According to r2SCAN+rVV10, NaZnInCl6 in P-31c has a density-of-states mass of conduction electrons of 0.58 m_e, an effective DOS N_c (T = 300 K) of 1.1e+19 per cm³, an energy difference between the first and second conduction bands of 0.27 eV, an effective mass (holes) of 5.0 m_e, a valence-band density-of-states effective mass of 14 m_e and a valence band effective density of states N_v at 300 K of 1.3e+21 per cm³.

At the r2SCAN+rVV10 level, Ba2SnS5 in P21/c shows a density-of-states mass of conduction electrons of 2.5 m_e, an effective DOS N_c (T = 300 K) of 9.7e+19 per cm³, an energy difference between the first and second conduction bands of 0.00 eV, an effective mass (holes) of 6.1 m_e, a valence-band density-of-states effective mass of 6.3 m_e and a valence band effective density of states N_v at 300 K of 4e+20 per cm³.

At the r²SCAN level, RbPdIO6 in P312 shows a density-of-states mass of conduction electrons of 6.5 m_e, an effective DOS N_c (T = 300 K) of 4.1e+20 per cm³, an energy difference between the first and second conduction bands of 0.42 eV, an effective mass (holes) of 6.7 m_e, a valence-band density-of-states effective mass of 9.9 m_e and a valence band effective density of states N_v at 300 K of 7.8e+20 per cm³.

According to r²SCAN, Ca2GaVO6 in P21/c has a density-of-states mass of conduction electrons of 4.4 m_e, an effective DOS N_c (T = 300 K) of 2.3e+20 per cm³, an energy difference between the first and second conduction bands of 0.00 eV, an effective mass (holes) of 3.5 m_e, a valence-band density-of-states effective mass of 8.0 m_e and a valence band effective density of states N_v at 300 K of 5.7e+20 per cm³.

According to r²SCAN, LiSrCuF6 in P312 has a density-of-states mass of conduction electrons of 7.7 m_e, an effective DOS N_c (T = 300 K) of 5.4e+20 per cm³, an energy of the next same-spin conduction band above the lowest conduction band of 0.06 eV, an effective mass (holes) of 10 m_e, a valence-band density-of-states effective mass of 10 m_e and a valence band effective density of states N_v at 300 K of 8.2e+20 per cm³.

At the r2SCAN+U level, KTlMnF6 in P-31c shows a density-of-states mass of conduction electrons of 0.59 m_e, an effective DOS N_c (T = 300 K) of 1.2e+19 per cm³, an energy of the next same-spin conduction band above the lowest conduction band of 0.30 eV, an E_CBM(opposite spin) − E_CBM of 0.07 eV, an effective mass (holes) of 42 m_e and a valence-band density-of-states effective mass of 20 m_e.

At the r2SCAN+rVV10 level, TeSe2 in C2 shows a density-of-states mass of conduction electrons of 0.25 m_e, an effective DOS N_c (T = 300 K) of 3.2e+18 per cm³, an energy difference between the first and second conduction bands of 1.56 eV, an effective mass (holes) of 0.31 m_e, a valence-band density-of-states effective mass of 1.9 m_e and a valence band effective density of states N_v at 300 K of 6.6e+19 per cm³.

At the r²SCAN level, KCu2H3P2O8F2 in C2/m shows a density-of-states mass of conduction electrons of 23 m_e, an effective DOS N_c (T = 300 K) of 2.7e+21 per cm³, an energy of the next same-spin conduction band above the lowest conduction band of 2.82 eV, an effective mass (holes) of 6.5 m_e, a valence-band density-of-states effective mass of 8.1 m_e and a valence band effective density of states N_v at 300 K of 5.8e+20 per cm³.